First-principles data

| formula | space group | method | result |
|---|---|---|---|
| LaCuAu4Al2 | R-3m | r²SCAN | L* (CIELAB colour) 86; redness (a*) -2; CIELAB yellow-blue coordinate b* 14; CIELAB chroma 14 |
| Sc2Co3Si4 | Cmce | r²SCAN | imaginary part of the interband dielectric function at 3 eV 12; imaginary part of the interband dielectric function at 5 eV 11 |